Relaxed structures from a DFT study of a Si vacancy near the interface of nitrided SiO2 on the polar faces of 4H-SiC

They can include metastable forms and reference structures, such as a clean host or a free molecule. Learned potentials proposed many of the starting structures, and made any amorphous part.

A periodic cell (C83H3N13O62Si121, charge +2), relaxed in HSE06:
282
Lattice="11.0972 0 0 -0.4268 11.089 0 -0.4669 -0.38 26.8402" pbc="T T T"
C 7.99 0.7 0.554
C 2.032 2.061 0.726
C 3.29 7.29 0.696
C 0.206 7.944 0.685
C 10.131 2.939 0.814
C 6.34 6.516 0.76
N 5.009 1.377 0.944
C 1.217 5.06 0.88
N 8.374 8.786 0.906
N 5.408 9.566 0.886
N 10.545 10.969 0.915
N 7.097 3.607 0.994
N 4.197 4.285 0.995
N 9.249 5.823 1.031
N 2.453 10.249 0.959
Si 9.73 1.133 1.311
Si 5.029 7.853 1.289
Si 1.994 8.549 1.331
Si 10.046 9.286 1.297
Si 7.105 10.008 1.26
Si 1.579 0.324 1.36
Si 6.685 1.901 1.357
Si 3.762 2.59 1.368
Si 0.768 3.332 1.429
Si 8.777 4.135 1.441
Si 5.845 4.778 1.446
Si 2.949 5.517 1.433
Si 8.048 7.076 1.412
Si 4.142 10.757 1.367
Si -0.159 6.249 1.473
C 9.682 1.132 3.22
C 4.995 7.773 3.21
C 1.994 8.495 3.234
C 10.125 9.237 3.216
C 7.13 10.029 3.196
C 1.579 0.378 3.256
C 6.711 1.856 3.255
C 3.716 2.594 3.268
C 0.748 3.336 3.3
C 8.832 4.088 3.314
C 5.857 4.829 3.318
C 2.885 5.565 3.307
C -0.119 6.288 3.33
C 7.979 7.057 3.292
C 4.145 10.732 3.258
Si 8.838 10.485 3.84
Si 6.279 0.14 3.876
Si 3.292 0.871 3.878
Si 0.298 1.607 3.869
Si 8.408 2.352 3.888
Si 5.428 3.09 3.899
Si 2.456 3.83 3.909
Si 10.548 4.561 3.92
Si 7.557 5.33 3.925
Si 4.585 6.064 3.907
Si 1.592 6.786 3.905
Si 9.689 7.537 3.903
Si 6.699 8.299 3.86
Si 3.711 9.005 3.857
Si 0.722 9.734 3.857
C 6.278 0.138 5.787
C 3.296 0.876 5.775
C 0.296 1.611 5.764
C 8.412 2.351 5.789
C 5.434 3.093 5.8
C 2.449 3.835 5.803
C 10.549 4.569 5.808
C 7.557 5.326 5.813
C 4.581 6.065 5.802
C 1.588 6.791 5.804
C 9.688 7.535 5.799
C 6.695 8.284 5.777
C 3.711 9.005 5.775
C 0.725 9.731 5.759
C 8.835 10.479 5.757
Si 1.582 0.371 6.328
Si 9.69 1.11 6.37
Si 6.709 1.859 6.409
Si 3.728 2.6 6.394
Si 0.736 3.334 6.385
Si 8.832 4.085 6.396
Si 5.851 4.826 6.418
Si 2.878 5.566 6.408
Si -0.127 6.303 6.4
Si 7.977 7.052 6.413
Si 4.995 7.786 6.41
Si 2.008 8.514 6.398
Si 10.117 9.257 6.388
Si 7.127 9.998 6.399
Si 4.142 10.73 6.389
C 1.585 0.367 8.201
C 9.696 1.105 8.269
C 6.713 1.861 8.312
C 3.729 2.601 8.299
C 0.736 3.333 8.289
C 8.827 4.09 8.278
C 5.843 4.822 8.318
C 2.877 5.567 8.3
C -0.131 6.304 8.288
C 7.981 7.05 8.319
C 4.99 7.783 8.313
C 2.003 8.518 8.318
C 10.122 9.261 8.304
C 7.123 9.998 8.308
C 4.137 10.734 8.308
Si -0.096 -0.1 8.847
Si 2.024 2.063 8.811
Si 10.089 2.842 8.848
Si 7.997 0.627 8.927
Si 5.006 1.369 8.928
Si 7.131 3.596 8.927
Si 4.138 4.328 8.943
Si 1.166 5.09 8.88
Si 9.266 5.806 8.921
Si 6.269 6.551 8.939
Si 3.288 7.288 8.946
Si 0.291 8.015 8.931
Si 8.411 8.78 8.931
Si 5.413 9.499 8.94
Si 2.418 10.253 8.867
C 1.985 1.815 10.743
C 10.082 2.839 10.705
C 0.144 -0.036 10.826
C 8.054 0.629 10.836
C 5.021 1.371 10.831
C 7.14 3.6 10.826
C 1.171 5.049 10.75
C 9.271 5.801 10.829
C 6.266 6.554 10.842
C 0.277 7.992 10.847
C 8.443 8.82 10.836
C 1.6 0.378 10.946
C 4.108 4.297 10.862
C 3.256 7.314 10.863
C 5.368 9.511 10.853
C 2.248 10.402 10.864
Si 0.726 3.255 11.122
Si 9.802 1.153 11.423
Si 6.738 1.875 11.434
Si 8.862 4.068 11.425
Si 8.001 7.061 11.426
Si 3.688 2.529 11.457
Si 5.854 4.812 11.474
Si 2.832 5.548 11.482
Si -0.118 6.246 11.472
Si 4.975 7.765 11.492
Si 1.936 8.545 11.465
Si 10.188 9.301 11.452
Si 7.113 10.016 11.451
Si 4.083 10.778 11.454
C 0.784 3.261 12.858
C 9.797 1.147 13.335
C 6.703 1.878 13.302
C 8.921 4.039 13.343
C 8.009 7.066 13.29
C 7.097 10.015 13.336
C 3.659 2.577 13.376
C 5.905 4.822 13.386
C 2.832 5.51 13.417
C -0.114 6.241 13.424
C 4.969 7.725 13.414
C 1.97 8.507 13.358
C 10.143 9.342 13.379
C 4.068 10.723 13.357
Si 8.432 2.351 13.924
Si 2.232 3.752 13.88
Si -0.359 4.373 13.869
Si 7.673 5.327 13.913
Si 3.687 8.975 13.939
Si 6.239 0.174 13.95
Si 0.374 1.878 13.984
Si 5.436 3.116 13.999
Si 9.685 7.569 13.957
Si 6.702 8.264 13.97
Si 8.794 10.552 13.953
Si 3.294 0.894 14.103
Si 4.561 5.959 14.058
Si 1.567 6.712 14.099
Si 0.711 9.616 14.162
C 0.754 3.361 15.193
H 6.722 8.261 15.448
O 7.97 5.449 15.517
O 8.417 2.171 15.552
O 3.475 8.926 15.553
O 8.548 10.73 15.575
N 6.296 0.421 15.682
O 3.638 0.975 15.695
N 5.377 3.106 15.747
O 4.54 5.666 15.686
N 9.52 7.774 15.66
N 1.63 6.777 15.865
N 0.749 9.387 15.857
Si 7.923 0.748 16.201
Si 5.078 1.481 16.328
H 0.724 3.35 16.279
Si 2.16 8.39 16.335
Si 8.989 6.313 16.43
Si 5.015 4.502 16.745
O 10.361 5.438 16.683
Si -0.636 8.754 16.739
Si 0.607 6.234 17.201
O 6.134 5.19 17.692
O 8.217 6.786 17.729
O 0.03 7.663 17.732
O 7.903 0.867 17.768
O 3.927 3.926 17.832
O 2.618 8.374 17.844
O 9.775 9.694 17.837
O 4.948 1.542 17.932
Si 6.881 6.357 18.53
O 1.158 5.636 18.613
O 5.962 7.676 18.696
O 0.292 0.65 18.816
Si 4.005 2.593 18.775
O 2.535 1.96 18.932
Si 10.02 10.483 19.235
Si 7.616 0.383 19.283
O 6.029 10.336 19.31
O 2.067 10.395 19.34
Si 2.477 8.836 19.382
Si 1.735 0.724 19.559
O 9.002 -0.243 19.77
Si 5.544 8.838 19.753
O 7.46 5.803 19.916
Si 0.688 6.354 20.047
O 3.955 8.774 20.005
O 7.409 1.731 20.133
O 10.151 6.194 20.118
O 1.431 7.817 20.088
O 4.607 2.813 20.238
O -0.371 9.827 20.567
Si 8.812 5.503 20.757
O 8.926 3.878 20.853
O 6.243 8.459 21.143
O 1.446 0.86 21.153
Si 7.914 2.704 21.341
O 1.201 5.643 21.405
Si 5.127 2.622 21.759
Si 0.221 10.693 21.836
O 6.546 3.389 21.89
O 5.44 1.082 22.169
O 8.568 6.117 22.217
O 7.635 10.412 22.158
O 8.636 1.834 22.498
Si 6.631 9.207 22.507
O 10.541 0.087 22.766
O 3.992 3.128 22.768
O 1.266 9.924 22.802
Si 8.981 0.334 23.003
Si 1.3 5.771 23.012
O 5.342 9.819 23.25
O 7.352 8.152 23.445
Si 5.292 0.237 23.542
Si 7.735 6.6 23.494
O 2.348 6.913 23.456
O 1.839 4.365 23.556
O 6.402 5.704 23.683
O -0.09 6.114 23.748
O 3.735 0.21 23.882
Si 3.193 3.665 24.052
Si 2.042 10.359 24.165
O 8.63 0.017 24.568
O 4.589 7.319 24.699
O 6.148 0.865 24.787
O 4.202 4.685 24.795
Si 5.297 5.866 24.837
O 8.644 6.528 24.808
Si 2.994 7.523 24.795
O 2.558 9.052 24.934
O 1.518 0.138 25.135
O 2.659 2.539 25.084
Si 10.129 6.047 25.102
O -0.044 2.167 25.228
O 8.279 2.365 25.366
Si 7.609 0.866 25.511
O 9.986 4.473 25.492
Si 1.433 1.658 25.684
Si 9.741 2.913 25.832
O 2.541 6.713 26.138
O -0.295 7.137 26.139
O 6.116 5.872 26.226
H 0.789 4.688 26.63

A periodic cell (C83H3N13O62Si121, charge +1, net moment 1 μB), relaxed in HSE06:
282
Lattice="11.0972 0 0 -0.4268 11.089 0 -0.4669 -0.38 26.8402" pbc="T T T"
C 7.988 0.719 0.569
C 2.032 2.081 0.735
C 3.285 7.312 0.712
C 0.202 7.966 0.699
C 10.128 2.958 0.824
C 6.335 6.536 0.769
C 1.213 5.08 0.892
N 8.373 8.81 0.923
N 5.404 9.59 0.904
N 10.545 10.992 0.931
N 5.006 1.398 0.961
N 7.093 3.627 1.003
N 4.191 4.305 1.007
N 9.246 5.844 1.039
N 2.45 10.272 0.976
Si 9.729 1.154 1.332
Si 5.024 7.876 1.305
Si 10.047 9.311 1.321
Si 7.102 10.031 1.282
Si 1.578 0.347 1.385
Si 6.682 1.922 1.376
Si 3.759 2.609 1.388
Si 0.765 3.352 1.444
Si 2.943 5.539 1.448
Si 8.045 7.098 1.423
Si 1.989 8.573 1.353
Si 4.138 10.781 1.393
Si 8.774 4.155 1.452
Si 5.84 4.797 1.459
Si -0.163 6.272 1.486
C 9.683 1.155 3.239
C 4.99 7.798 3.221
C 10.128 9.266 3.237
C 7.127 10.053 3.213
C 1.578 0.405 3.278
C 6.708 1.877 3.273
C 3.711 2.614 3.287
C 0.744 3.357 3.314
C 8.827 4.108 3.32
C 5.853 4.849 3.327
C 2.879 5.591 3.317
C -0.122 6.316 3.338
C 7.976 7.081 3.299
C 1.987 8.526 3.256
C 4.138 10.758 3.283
Si 6.272 0.161 3.901
Si 3.283 0.895 3.917
Si 0.298 1.628 3.901
Si 8.407 2.372 3.908
Si 5.422 3.111 3.919
Si 2.453 3.855 3.924
Si 10.542 4.589 3.925
Si 7.555 5.353 3.932
Si 4.582 6.088 3.916
Si 1.588 6.817 3.923
Si 9.687 7.568 3.919
Si 6.696 8.322 3.874
Si 3.706 9.03 3.883
Si 0.721 9.771 3.902
Si 8.836 10.509 3.864
C 6.266 0.157 5.808
C 3.286 0.903 5.821
C 0.298 1.637 5.798
C 8.413 2.367 5.806
C 5.424 3.115 5.817
C 2.445 3.866 5.809
C 10.539 4.605 5.801
C 7.555 5.35 5.812
C 4.581 6.09 5.803
C 1.585 6.828 5.816
C 9.686 7.574 5.808
C 6.692 8.306 5.783
C 3.707 9.029 5.795
C 0.728 9.783 5.816
C 8.833 10.502 5.774
Si 1.582 0.424 6.44
Si 9.694 1.123 6.409
Si 6.704 1.877 6.423
Si 3.712 2.629 6.43
Si 0.726 3.375 6.384
Si 8.829 4.108 6.399
Si 5.852 4.85 6.419
Si 2.877 5.598 6.409
Si -0.134 6.338 6.402
Si 7.978 7.076 6.418
Si 4.994 7.809 6.421
Si 2.006 8.551 6.444
Si 10.118 9.293 6.434
Si 7.125 10.018 6.414
Si 4.129 10.75 6.434
C 9.706 1.106 8.3
C 6.703 1.874 8.316
C 3.711 2.642 8.338
C 0.698 3.412 8.253
C 8.818 4.109 8.271
C 5.852 4.846 8.311
C 2.883 5.6 8.289
C -0.141 6.349 8.277
C 7.986 7.068 8.314
C 4.994 7.8 8.315
C 10.129 9.3 8.338
C 7.124 10.009 8.311
C 4.116 10.746 8.349
C 1.592 0.458 8.36
C 2.001 8.56 8.352
Si 10.076 2.856 8.834
Si 7.997 0.635 8.931
Si 4.99 1.384 8.928
Si 1.977 2.213 8.948
Si 7.129 3.607 8.92
Si 4.152 4.368 8.93
Si 1.159 5.155 8.853
Si 9.269 5.822 8.918
Si 6.279 6.57 8.937
Si 8.418 8.793 8.944
Si 5.414 9.513 8.949
Si -0.069 -0.082 9.004
Si 3.29 7.315 8.954
Si 0.289 8.045 8.959
Si 2.39 10.291 9.02
C 10.127 2.812 10.677
C 1.191 5.12 10.708
C 8.042 0.613 10.826
C 4.985 1.352 10.821
C 7.157 3.585 10.814
C 4.161 4.349 10.841
C 9.286 5.787 10.818
C 6.289 6.55 10.834
C 8.425 8.783 10.835
C 5.386 9.494 10.846
C 3.29 7.283 10.859
C 0.281 7.996 10.864
C 0.1 -0.113 10.959
Si 0.811 3.315 10.958
C 2.272 10.302 10.975
Si 9.797 1.116 11.44
Si 6.751 1.86 11.432
Si 8.899 4.042 11.403
Si 8.012 7.039 11.429
Si 3.899 2.661 11.498
Si 5.912 4.828 11.476
Si 2.85 5.557 11.48
Si -0.108 6.255 11.468
Si 4.994 7.75 11.493
Si 1.972 8.475 11.504
Si 10.141 9.256 11.5
Si 7.119 9.99 11.453
Si 4.087 10.716 11.476
C 1.512 -0.053 11.683
C 0.872 3.196 12.695
C 1.607 0.271 13.264
C 9.759 1.125 13.32
C 6.716 1.846 13.291
C 3.714 2.554 13.319
C 8.95 3.994 13.306
C 8.021 7.016 13.289
C 7.123 9.975 13.332
C 4.16 10.662 13.34
C 5.941 4.793 13.382
C 2.853 5.454 13.405
C -0.093 6.179 13.409
C 4.99 7.685 13.41
C 1.985 8.414 13.374
C 10.116 9.251 13.395
Si 0.423 1.738 13.736
Si 2.255 3.678 13.805
Si -0.305 4.285 13.755
Si 6.27 0.122 13.934
Si 3.333 0.809 13.913
Si 8.448 2.314 13.906
Si 7.715 5.285 13.904
Si 3.697 8.931 13.928
Si 8.816 10.51 13.946
Si 5.475 3.09 13.982
Si 4.579 5.924 14.045
Si 9.698 7.516 13.954
Si 6.723 8.225 13.965
Si 0.728 9.655 14.049
Si 1.589 6.67 14.084
C 0.785 3.196 15.026
H 6.741 8.224 15.444
O 3.592 0.938 15.541
O 8.389 2.164 15.539
O 8.012 5.381 15.51
O 3.499 8.905 15.545
O 8.532 10.719 15.566
N 6.28 0.392 15.664
N 5.344 3.065 15.723
O 4.563 5.638 15.677
N 9.536 7.71 15.659
N 0.75 9.382 15.795
N 1.654 6.746 15.854
H 0.728 3.179 16.11
Si 7.904 0.737 16.18
Si 5.004 1.421 16.25
Si 2.143 8.395 16.282
Si 9.03 6.249 16.425
Si 5.013 4.463 16.727
O 10.406 5.379 16.684
Si -0.602 8.725 16.688
Si 0.638 6.208 17.184
O 6.13 5.144 17.69
O 8.242 6.702 17.726
O 0.048 7.635 17.706
O 7.889 0.859 17.753
O 3.923 3.897 17.82
O 2.587 8.401 17.806
O 9.799 9.649 17.81
O 4.838 1.467 17.857
Si 6.891 6.314 18.512
O 1.175 5.625 18.617
Si 3.97 2.547 18.736
O 5.986 7.647 18.679
O 0.264 0.623 18.815
O 2.482 1.967 18.933
Si 10.011 10.433 19.208
Si 7.613 0.348 19.254
Si 2.465 8.833 19.345
O 6.011 10.316 19.281
O 2.064 10.399 19.356
Si 1.705 0.714 19.554
Si 5.538 8.813 19.718
O 8.555 10.771 19.736
O 7.449 5.784 19.92
Si 0.686 6.354 20.03
O 3.948 8.742 19.958
O 7.423 1.687 20.128
O 10.149 6.178 20.113
O 1.424 7.819 20.07
O 4.604 2.731 20.198
O -0.385 9.806 20.565
Si 8.81 5.483 20.747
O 8.922 3.856 20.84
O 6.217 8.459 21.129
O 1.414 0.854 21.151
Si 7.907 2.683 21.322
O 1.193 5.662 21.406
Si 5.113 2.594 21.726
O 6.529 3.371 21.847
Si 0.201 10.68 21.829
O 5.437 1.068 22.174
O 8.571 6.085 22.217
O 7.615 10.412 22.154
O 8.619 1.83 22.502
Si 6.615 9.2 22.49
O 3.983 3.123 22.736
O 10.52 0.071 22.764
O 1.249 9.928 22.809
Si 8.963 0.329 23.003
Si 1.296 5.78 23.01
O 5.337 9.809 23.26
O 7.35 8.14 23.412
Si 5.289 0.229 23.549
O 1.84 4.368 23.541
Si 7.738 6.591 23.484
O 2.343 6.918 23.466
O 6.405 5.698 23.692
O -0.087 6.118 23.762
O 3.73 0.207 23.884
Si 3.193 3.662 24.029
Si 2.03 10.365 24.167
O 8.617 0.017 24.571
O 4.583 7.319 24.696
O 6.143 0.862 24.795
O 4.204 4.68 24.775
Si 5.294 5.867 24.839
O 8.644 6.543 24.802
Si 2.989 7.53 24.803
O 2.549 9.058 24.938
O 1.515 0.149 25.141
O 2.657 2.543 25.07
Si 10.126 6.061 25.113
O -0.044 2.183 25.238
O 8.28 2.367 25.371
Si 7.605 0.87 25.521
O 9.975 4.485 25.5
Si 1.434 1.67 25.692
Si 9.738 2.923 25.843
O -0.304 7.156 26.149
O 6.101 5.88 26.234
O 2.542 6.728 26.152
H 0.786 4.706 26.643

A periodic cell (C83H3N13O62Si121), relaxed in HSE06:
282
Lattice="11.0972 0 0 -0.4268 11.089 0 -0.4669 -0.38 26.8402" pbc="T T T"
C 7.982 0.724 0.569
C 2.026 2.085 0.735
C 3.28 7.317 0.714
C 0.197 7.972 0.698
C 10.122 2.962 0.823
C 6.328 6.541 0.772
C 1.206 5.085 0.889
N 8.367 8.815 0.922
N 5.397 9.593 0.904
N 10.539 10.997 0.929
N 5 1.402 0.96
N 7.084 3.631 0.998
N 4.184 4.309 1.005
N 9.239 5.85 1.033
N 2.444 10.276 0.974
Si 9.723 1.159 1.336
Si 5.018 7.88 1.313
Si 10.041 9.315 1.324
Si 7.096 10.034 1.288
Si 1.572 0.351 1.389
Si 6.674 1.927 1.38
Si 3.753 2.613 1.394
Si 0.759 3.357 1.446
Si 8.038 7.102 1.427
Si 1.983 8.578 1.358
Si 4.131 10.785 1.399
Si 8.765 4.16 1.452
Si 5.832 4.801 1.463
Si 2.936 5.543 1.451
Si -0.169 6.278 1.486
C 9.675 1.16 3.236
C 4.983 7.802 3.223
C 10.121 9.271 3.236
C 7.12 10.058 3.213
C 1.572 0.41 3.277
C 6.7 1.882 3.273
C 3.703 2.618 3.286
C 0.737 3.363 3.311
C 8.817 4.113 3.314
C 5.844 4.852 3.327
C 2.872 5.596 3.316
C -0.129 6.324 3.333
C 7.969 7.086 3.298
C 1.981 8.531 3.256
C 4.13 10.763 3.284
Si 6.265 0.166 3.908
Si 3.276 0.901 3.926
Si 0.291 1.632 3.903
Si 8.399 2.377 3.911
Si 5.412 3.114 3.929
Si 2.446 3.859 3.929
Si 10.531 4.597 3.921
Si 7.546 5.357 3.935
Si 4.575 6.092 3.922
Si 1.581 6.821 3.927
Si 9.68 7.573 3.922
Si 6.689 8.326 3.879
Si 3.699 9.035 3.89
Si 0.715 9.776 3.907
Si 8.83 10.514 3.869
C 6.26 0.16 5.809
C 3.278 0.908 5.824
C 0.289 1.641 5.791
C 8.403 2.372 5.804
C 5.411 3.117 5.823
C 2.436 3.869 5.806
C 10.523 4.616 5.784
C 7.544 5.354 5.81
C 4.573 6.093 5.803
C 1.578 6.832 5.814
C 9.678 7.58 5.806
C 6.686 8.31 5.783
C 3.701 9.034 5.796
C 0.722 9.788 5.815
C 8.826 10.507 5.772
Si 9.688 1.129 6.412
Si 6.695 1.881 6.433
Si 0.709 3.386 6.373
Si 8.819 4.114 6.4
Si 5.841 4.852 6.43
Si 2.869 5.599 6.417
Si -0.142 6.342 6.404
Si 7.971 7.08 6.423
Si 4.987 7.811 6.428
Si 10.112 9.299 6.438
Si 7.119 10.023 6.42
Si 4.122 10.755 6.445
Si 1.574 0.431 6.45
Si 3.696 2.632 6.457
Si 1.999 8.555 6.45
C 0.673 3.427 8.21
C 9.701 1.111 8.296
C 6.694 1.875 8.318
C 8.804 4.115 8.267
C 5.841 4.846 8.314
C 2.876 5.601 8.288
C -0.148 6.355 8.274
C 7.98 7.071 8.313
C 4.99 7.801 8.315
C 10.124 9.304 8.338
C 7.12 10.011 8.312
C 1.584 0.464 8.357
C 3.685 2.64 8.361
C 1.998 8.565 8.352
C 4.112 10.749 8.351
Si 10.068 2.866 8.832
Si 1.149 5.149 8.847
Si 7.994 0.64 8.939
Si 7.12 3.608 8.928
Si 9.264 5.824 8.918
Si 6.274 6.567 8.944
Si 8.415 8.795 8.947
Si -0.069 -0.076 9.007
Si 4.979 1.387 8.957
Si 1.919 2.236 8.981
Si 4.141 4.362 8.957
Si 3.285 7.313 8.958
Si 0.287 8.048 8.959
Si 5.41 9.515 8.955
Si 2.386 10.3 9.025
C 10.108 2.819 10.673
C 1.192 5.101 10.7
C 8.058 0.609 10.828
C 5.032 1.341 10.838
C 7.154 3.583 10.816
C 9.288 5.786 10.813
C 6.298 6.545 10.837
C 8.434 8.782 10.835
C 5.394 9.486 10.849
Si 0.827 3.263 10.917
C 4.178 4.342 10.855
C 3.294 7.274 10.858
C 0.288 7.993 10.861
C 0.113 -0.109 10.959
C 2.286 10.298 10.977
Si 9.804 1.121 11.433
Si 6.751 1.852 11.435
Si 8.893 4.038 11.395
Si 8.018 7.037 11.425
Si 3.808 2.602 11.49
Si 5.897 4.814 11.475
Si 2.859 5.532 11.469
Si -0.097 6.243 11.455
Si 5.001 7.741 11.49
Si 1.983 8.471 11.501
Si 10.153 9.259 11.496
Si 7.128 9.99 11.451
Si 4.105 10.724 11.476
C 1.532 -0.047 11.683
C 0.894 3.175 12.667
C 1.625 0.268 13.268
C 9.772 1.121 13.315
C 6.734 1.842 13.298
C 8.961 3.992 13.3
C 8.031 7.012 13.288
C 7.134 9.97 13.333
C 4.171 10.66 13.346
C 3.761 2.558 13.367
C 5.952 4.788 13.387
C 2.861 5.446 13.399
C -0.083 6.172 13.399
C 4.998 7.678 13.409
C 1.995 8.408 13.375
C 10.129 9.248 13.393
Si 0.438 1.732 13.723
Si -0.287 4.271 13.726
Si 2.277 3.658 13.789
Si 6.283 0.122 13.932
Si 3.354 0.822 13.926
Si 8.461 2.311 13.9
Si 7.722 5.278 13.897
Si 9.711 7.509 13.943
Si 3.71 8.929 13.924
Si 8.829 10.508 13.938
Si 5.478 3.081 13.987
Si 4.587 5.912 14.039
Si 6.731 8.22 13.959
Si 0.742 9.656 14.042
Si 1.6 6.658 14.071
C 0.791 3.198 15.004
H 6.751 8.216 15.439
O 8.415 2.162 15.539
O 8.017 5.379 15.509
O 3.511 8.893 15.545
O 3.613 0.921 15.565
O 8.551 10.713 15.565
N 6.3 0.385 15.67
N 5.388 3.059 15.747
O 4.569 5.628 15.678
N 9.55 7.702 15.655
N 0.76 9.379 15.795
N 1.657 6.74 15.851
H 0.725 3.188 16.088
Si 7.924 0.737 16.171
Si 5.027 1.419 16.255
Si 2.151 8.388 16.27
Si 9.037 6.244 16.416
Si 5.028 4.454 16.723
O 10.408 5.374 16.696
Si -0.59 8.719 16.681
Si 0.643 6.205 17.176
O 7.915 0.858 17.749
O 6.132 5.149 17.7
O 8.252 6.703 17.723
O 0.055 7.631 17.708
O 3.935 3.894 17.824
O 2.592 8.396 17.801
O 9.808 9.641 17.81
O 4.855 1.459 17.869
Si 6.899 6.32 18.504
O 1.18 5.624 18.617
Si 3.981 2.542 18.73
O 5.998 7.657 18.676
O 0.265 0.623 18.818
O 2.49 1.965 18.935
Si 7.624 0.351 19.244
Si 10.014 10.429 19.203
Si 2.47 8.832 19.334
O 6.017 10.323 19.28
O 2.066 10.397 19.356
Si 1.71 0.713 19.549
Si 5.543 8.82 19.711
O 8.559 10.765 19.739
O 7.453 5.797 19.921
Si 0.691 6.357 20.023
O 3.954 8.748 19.952
O 7.433 1.688 20.124
O 10.152 6.186 20.117
O 1.433 7.821 20.072
O 4.603 2.73 20.201
O -0.382 9.804 20.565
Si 8.812 5.491 20.743
O 8.924 3.862 20.837
O 1.417 0.854 21.148
O 6.216 8.467 21.127
Si 7.911 2.686 21.316
O 1.193 5.667 21.404
Si 5.116 2.594 21.724
O 6.533 3.37 21.845
Si 0.202 10.681 21.825
O 5.441 1.068 22.174
O 8.572 6.085 22.218
O 7.614 10.418 22.157
O 8.624 1.836 22.499
Si 6.615 9.205 22.488
O 3.989 3.122 22.74
O 10.52 0.072 22.761
O 1.249 9.931 22.809
Si 8.964 0.335 23.004
Si 1.294 5.784 23.007
O 5.338 9.811 23.262
O 7.351 8.143 23.407
Si 5.291 0.231 23.55
O 1.844 4.373 23.533
Si 7.737 6.593 23.482
O 2.336 6.924 23.466
O 6.403 5.702 23.691
O -0.089 6.117 23.761
O 3.731 0.211 23.881
Si 3.194 3.664 24.028
Si 2.029 10.371 24.166
O 8.617 0.023 24.571
O 4.579 7.323 24.684
O 6.143 0.865 24.794
O 4.203 4.685 24.773
Si 5.291 5.873 24.839
O 8.643 6.548 24.8
Si 2.986 7.535 24.802
O 2.55 9.064 24.935
O 1.513 0.156 25.136
O 2.652 2.547 25.067
Si 10.125 6.063 25.114
O -0.047 2.187 25.236
O 8.278 2.371 25.368
Si 7.604 0.873 25.526
O 9.97 4.487 25.495
Si 1.43 1.675 25.695
Si 9.734 2.926 25.846
O -0.306 7.163 26.145
O 6.094 5.892 26.233
O 2.543 6.734 26.15
H 0.782 4.71 26.64
